Computed values

formula, symmetry, case, theory, result
Sn4S7Se, Pm, +3% uniaxial strain along [100], PBE+D3(BJ), volume 23.2 Å³/atom
trigonal CdMg3S2Se2, "P3m1, #156", at 8 GPa, HSE06@PBE, calculated smallest direct gap 2.845 eV